Simulation summary

ωB97X run on Cd2SiGeN4 [I-4, tetragonal] finished: energy relative to the composition-weighted average of CdGeN2 and CdSiN2 in their I-42d forms = 3.402 meV per atom